Calculated properties

Formula & Case & Functional & Shortest Hf–O bond length [Å] & Longest Hf–O bond length [Å] & Hafnium–nitrogen bond distance to the adsorbate [Å] \\
\hline
hydroxylated monoclinic HfO2(001), with 7.6 bridging OH per nm² & surface Hf atom (bonded to 6 O, and to N of the adsorbate; 1.1 Å below the adsorbate-free surface's top heavy atom) beside intact adsorbed HNMe2, coverage 0.95 per nm² & r²SCAN+rVV10 & 2.00 & 2.27 & 2.46 \\